Simulation summary

* w-Zn0.67Mg0.33O with Li at 4.17% of the metal sites and charge-balancing vacancies at 2.08% of the O sites, fully relaxed Zn30Mg16Li2O47 supercell, one special quasi-random structure: hybrid DFT (HSE06) (remark: not checked against measurements) static permittivity perpendicular to c (at fixed strain) 6.87, static permittivity along c (at fixed strain) 8.08
* WSi2 (I4/mmm, #139), Na diffusing by the vacancy mechanism, Si-site substitutional–vacancy pair, vacancy also on the Si site: optB86b-vdW on r2SCAN geometries (remark: not checked against measurements; activation energies built on it missed their lab check) migration barrier (within the (001) plane) 0.90 eV, upper bound on the migration barrier (in all three dimensions) 1.72 eV, top of the highest hop in which the guest moves (above the lowest guest-vacancy pair) 0.24 eV
* substitutional Al_Hf defect at the (110) 180° domain wall of Pca2_1 Hf0.5Zr0.5O2, with the tetragonal pattern reversed and the polar layers in register, cations ordered in planes that alternate along c, charge -1, defect at (0.5, 0.5, 0) of the non-polar parent's cell, one defect per 74 Å² of wall, wall moving with oxygen crossing the cation plane: PBEsol on r2SCAN+rVV10 geometries (remark: not checked against measurements; depends on the cell's width; uncorrected for its images' field, which can attract the wall) barrier for the wall to step through the defect (easier direction) 0.296 eV, barrier for the wall to step through the defect (harder direction) 0.520 eV, highest overall climb for the wall to pass the defect (easier direction) 0.456 eV, highest overall climb for the wall to pass the defect (harder direction) 0.602 eV
* ZnInGaO4 (R3m, #160), Re-for-In substitution, Δμ_i = 0 for all elements, relative to the elemental phases: rev-vdW-DF2 with HSE06 band edges (remark: not checked against measurements) formation energy with Fermi level in mid gap 0.49 eV, most stable charge with Fermi level in mid gap 2 e
* bixbyite Y2O3(111) with a bridging hydroxyl coverage of 3.1 OH/nm², reaction OH* + aniline → NHPh* + H2O (surface group's replacement), A = 1.94 nm² per surface cell: transition-state theory on HSE06-D3(BJ)//r2SCAN+rVV10 (remark: not checked against measurements; a higher saddle may lie on the way; the product isn't quite the equation's; the products lie above the transition state) log10 of the rate constant of crossing the barrier in s⁻¹ (from the adsorbed state, 100 °C) 0.0, log10 of the rate constant of crossing the barrier in s⁻¹ (from the adsorbed state, 200 °C) 2.8, log10 of the rate constant of crossing the barrier in s⁻¹ (from the adsorbed state, 300 °C) 4.6, log10 of the rate constant of crossing the barrier in s⁻¹ (from the adsorbed state, 400 °C) 5.9
* amorphous-state HfF4, reaction Hf(NH3)* + NH3(g) → Hf(NH3)2* at a top Hf atom (originally bonded to 6 F), surface area of 1.39 nm² per cell: r2SCAN+rVV10 (remark: not checked against measurements; one site of one small amorphous model) reaction energy of the ligand's uptake -1.17 eV
* the gas-phase reaction Al(CH3CH(CH2)CH3)Cl2 → AlCl2 + CH3CH(CH2)CH3: RPBE//PBE0-D3(BJ) (remark: not checked against measurements) reaction enthalpy at 298 K 278.5 kJ/mol
* a-In–Ga–Zn–O with cation ratio In:Ga:Zn = 2:1:2, Ga atom (bonded to 4 O; 3.61 Å from the defect) at an O vacancy (charge +2; the missing O was bonded to 1 In and 3 Zn; nearest metals Zn at 1.8 Å, Zn at 2.7 Å, In at 3.1 Å, Zn at 3.5 Å and Ga at 3.6 Å): LAK on r2SCAN geometries (remark: such values missed their lab check; a learned potential made the glass; includes a lasting rearrangement of the glass) quadrupole coupling C_Q of ⁷¹Ga -11.5 MHz
* dissociation of adsorbed CH3OH to adsorbed CH3 and OH on the Rh(111) surface with CO preadsorbed at a coverage of 9.9 nm⁻², in-plane cell area 1.01 nm²: harmonic transition-state theory on RPBE//rev-vdW-DF2 (remark: the barrier may be too high, as the path starts above the reactants' lowest state) log10 of the backward rate constant in s⁻¹ (300 °C, per site at unit coverages) 2.2, log10 of the reaction probability per collision from the gas (300 °C, if the layer doesn't block it) -27.8
* antipolar orthorhombic (Pbca) Hf0.5Zr0.5O2 with Ba on 9.38% of the cation sites and compensating vacancies on 4.69% of the O sites, stress-free, one quasi-random Zr15Hf14Ba3O61 cell: HSE06 on r2SCAN+rVV10 geometries (remark: not checked against measurements; a more distorted form of the stress-free polar phase is lower) energy relative to the polar Pca21 phase -10.3 meV per formula unit
* NiAl (Pm-3m, #221), 0.2 at% Al above stoichiometry: r2SCAN + dilute-defect thermodynamics (remark: this method missed its lab check on diffusion in compounds; a lower path may exist) effective activation energy at 300 °C of diffusion by the divacancy, formation plus migration 3.44 eV, effective activation energy at 300 °C of diffusion by the Al interstitial, formation plus migration 5.34 eV
* bare ruthenium(0001), reaction TiCl4 → TiCl3* + Cl* at a full inhibitor layer of bis(dimethylamino)dimethylsilane (bound by SiMe2(NMe2)2 → SiC6H17N2* + ½ H2; 1.9 per nm²), A = 1.57 nm² per cell: rev-vdW-DF2//r2SCAN+rVV10 (remark: not checked against measurements; the inhibitors move aside, over an unknown barrier; the top may be a constrained point on the way into the layer) transition-state energy (relative to the separated reactants) -0.41 eV, shift of the transition-state energy by the inhibitor (inhibited less uninhibited surface, each at its best site) 2.36 eV
* shorted KNbO3-based FeCAP (P4mm phase, (001) orientation) with Ag(001) electrodes, monodomain ferroelectric of 16 cation planes, NbO2 facing the bottom electrode and KO the top, fcc Ag epitaxially strained to it, atomically sharp interfaces, up-polarized after the down state reversed spontaneously: r2SCAN+rVV10 (remark: not checked against measurements; sensitive to the k-mesh; carriers spilled into the film in r2SCAN+rVV10, so barriers and fields reflect a pinned band edge, not the interface) out-of-plane electric field in the film (negative if it opposes the polarization) 4.0 MV/cm
* bare platinum(111), reaction pyridine → C5H4N* + H* (by C-H scission), 1.07 nm² slab cell, gas phase at 10 Pa: transition-state theory on optB88-vdW//r2SCAN+rVV10 (remark: r2SCAN+rVV10 missed its lab check on sticking probabilities; its electronic state is in doubt) Arrhenius activation energy of the reaction from the adsorbed state (250 °C) 0.62 eV, log10 of the rate constant of the reaction from the adsorbed state in s⁻¹ (250 °C) 8.4, log10 of the reverse rate constant in s⁻¹ (250 °C) 4.4, log10 of the reaction probability per collision (250 °C) 0.0
* the gas-phase dissociation dmamp → CH2NMe2 + Me2CO, parent molecule: 1-dimethylamino-2-methyl-2-propoxyl radical: r2SCAN-D4//ωB97X-D3(BJ) (remark: not checked against measurements) bond dissociation energy at 0 K -0.11 eV
* amorphous SiO2 with 4.1×10¹⁴ OH/cm², MoO2Cl2 adsorbed on a full inhibitor layer of butylphosphonic acid (bound by BuPO3H2 + OH* → PC4H10O3* + H2O; 3.4 per nm²), less one molecule per cell,, 1.45 nm² slab cell, gas phase at 10 Pa: transition-state theory on r2SCAN+rVV10 (remark: not checked against measurements; one patch of a glass that a learned potential made; the slab has a lower form; with estimated vibrations) log10 of the equilibrium fractional coverage by the intact molecule, ignoring reactions (400 °C) -4.9
* fluorinated monoclinic ZrO2(-111) surface at a F coverage of 18.0 nm⁻², reaction ZrCl* + F* + SiCl4(g) → ZrCl2* + SiFCl3(g) at a top Zr atom (originally bonded to already come out onto the surface, 6.4 Å from its site, and has 6 F), rebuilt surface geometry, in-plane cell area 1.33 nm²: HSE06-D3(BJ)//r2SCAN+rVV10 (remark: not checked against measurements; the surface has many rebuilt forms, and lower ones may exist; the surface is metastable, as it has a lower form) reaction energy of the ligand's uptake -0.27 eV
* amorphous La2Si2O7, reaction La-O + HF → La-F + H-O of one molecule with one La-O bond, at one 2.45 Å bond picked as typical, with the attacked La bonded to 7 O, and the leaving O to 1 Si and 2 La at angles of 97° and 145° to the bond: r2SCAN on r2SCAN+rVV10 geometries (remark: the same calculation in r2SCAN+rVV10 missed its lab check on reaction energies; a learned potential made the glass; other bonds change too; the search is unsure in glasses with a metal; the molecule falls apart with no barrier) reaction energy (from the free gas and the empty glass, negative if favourable) -0.62 eV
* hydrogenated silicon nitride glass (SiN:H, H atomic fraction 20%) represented by Si44N62H26, reaction Si-H + H2O → Si-OH + H2 of one molecule with one Si-H bond, at one 1.48 Å bond picked for a low transition state, with the attacked Si bonded to 1 H and 3 N, and the leaving H to 1 Si, before the molecule comes: r2SCAN+rVV10 (remark: the glass is a bond-switching model) Bader charge of the attacked Si 3.00 e, Bader charge of the leaving H -0.68 e
* RuF5 on CsCl-structured RuSi(110), mixed Ru/Si termination: optB88-vdW//rev-vdW-DF2 (remark: the same calculation in rev-vdW-DF2 missed its lab check; some starts fell apart, so it may be short-lived) adsorption energy (negative if bound) -4.68 eV, formation energy (against Ru(s), HF(g) and H2(g)) -0.66 eV
* HfSiO4 (I41/amd), Si on Hf's site, charge -1, spin 1/2, about C1 symmetry, nucleus: O with 2 Si at 1.65 to 1.75 Å and 1 Hf at 2.35 Å, 1.75 Å from the atom with the most spin: hybrid DFT (HSE06) net p spin on the atom (in its PAW sphere) 0.034 electrons
* initially clean Si(100)-p(2×2) (asymmetric dimers) with 0.8 HF/nm² added, recoil ejection of SiF from the surface, single trajectory, recoil energy 8.317 eV, whole SiF group kicked along the outward surface normal, 3 Si–Si bonds to the surface, group's Si atom 1.49 Å below the topmost atom, 1.18 nm² cell, 0 K: r2SCAN molecular dynamics gain in potential energy (at 8.8 fs) 0.90 eV, gain in potential energy (at 19.3 fs) 2.80 eV, gain in potential energy (at 31.3 fs) 4.43 eV, gain in potential energy (at 44.8 fs) 4.99 eV, gain in potential energy (at 61.3 fs) 5.33 eV, gain in potential energy (at 80.8 fs) 5.92 eV
* gaseous CoCl2, name: cobalt dichloride: binary-encounter-Bethe (BEB) theory on Hartree-Fock orbitals with an ωB97M-V threshold (remark: not checked against measurements; Hartree-Fock's electronic state may differ from DFT's) total electron-impact ionization cross section at 12 eV 0.117 Å², total electron-impact ionization cross section at 15 eV 1.22 Å², total electron-impact ionization cross section at 20 eV 3.41 Å², total electron-impact ionization cross section at 30 eV 6.22 Å², total electron-impact ionization cross section at 50 eV 8.54 Å², total electron-impact ionization cross section at 70 eV 9.02 Å²
* (30-31)[1-210] symmetric tilt grain boundary in AlB2-type TiB2: DFT (r2SCAN) shortest B-B distance 1.71 Å, shortest B-Ti distance 2.17 Å, shortest Ti-Ti distance 2.75 Å